Simulation summary

When Ti dissolved in NNb (space group P-6m2, No. 187) (Δμi ≤ 0 and vacancy E_f ≥ 0 as the only bounds on the rich limits, no limits from other compounds) is calculated with PBEsol on r2SCAN geometries (remark: the same calculation in r2SCAN missed its lab check), the Q (V_Nb mechanism, equilibrium, Nb-rich, from the most stable site) is 6.57 eV and the equilibrium activation energy for diffusion by the Nb vacancy mechanism, relative to its most stable site (N-rich limit) is 3.91 eV.